Calculated properties

Mg$_{4}$S$_{3}$Te in P3m1, No. 156, (11$\bar{2}$0) slab, 8.3 Å film / DFT-PBEsol / EA 3.26 eV